Simulation summary

[vdW-DF-cx] Y2BNBr2, substitutional oxygen on the nitrogen site in a sheet, sublattice concentration 1/4: work function Φ = 4.38 eV
[LDA] (110)-oriented β-Sn surface, film 4.2 angstroms in thickness (remark: doubtful): electronic DOS in a window of about ±0.2 eV centered on the Fermi energy = 0.620 states/eV per atom
[PBE] AlGaAsSb [R3m], substitutional lead on the aluminum site, sublattice concentration 1/7: substitution energy = 1.23 eV
[LDA] (100)-oriented MoTi surface [Cmmm], film 7.9 angstroms in thickness: γ_surf = 2.97 J/m2
[PBE+D3(BJ)] MoSTe [P3m1], substitutional phosphorus on the tellurium site (site 3 of 4), sublattice concentration 1/12: cell parameter a = 3.309 Å, cell parameter along the c axis = 25.56 Å, mean distance between the dopant and its 3 nearest neighbours = 2.435 Å, lattice volume change on a per-atom basis = -1.114 %
[RPBE] (110)-oriented chalcopyrite InCuTe2 surface, film 6.6 angstroms in thickness (remark: doubtful: this method may have relaxed the cell to another structure than the given one): electron affinity (EA) = 4.05 eV
[MACE-MPA-0 (machine-learned potential)] MoSeTe [P63mc], substitutional antimony on the tellurium site, sublattice concentration 1/8 (remark: doubtful: it includes the strain energy of another functional's geometry): substitution energy = 0.85 eV
[PBE] NaH [I4/mmm], neutral hydrogen self-interstitial, 32-atom supercell at +1% (001) epitaxial strain: max. displacement of host atoms = 0.768 Å
[HSE06+D3(BJ)] (101)-oriented Bi2O2Se surface [I4/mmm], film 7.4 angstroms in thickness: computed minimum direct band gap = 2.597 eV
[PBEsol] (100)-oriented ScInO3 surface [C2/m], film 17.2 angstroms in thickness: mean nearest-neighbor separation = 2.049 Å, geometric slab thickness excluding atomic radii = 15.76 Å, shortest interatomic distance = 1.980 Å
[PBE] SnGe4STe4 [R3m], (11-20) surface, 8.4 Å film: γ_surf = 0.21 J/m2
[PBEsol] Ga2AsBi [R3m]: average volume per atom = 27.2 Å3/atom
[PBE+U] R-phase FeBiO3, neutral missing bismuth atom, 30-atom host supercell: M_tot per cell = 1.001 μB, largest on-site spin moment = 4.164 μB
[PBEsol] CrMo2N3 [R32]: average volume per atom = 9.2 Å3/atom
[PBE] Hf2CN [P4/mmm]: electronic DOS in a window of about ±0.4 eV centered on the Fermi energy = 0.225 states/eV per atom, energy relative to the composition-weighted average of HfN and HfC in their Fm-3m forms = -66.89 meV atom⁻¹
[HSE06@PBE] H2CdO2 [P-3m1], 2D slab, number of layers: 4: computed minimum direct band gap = 3.511 eV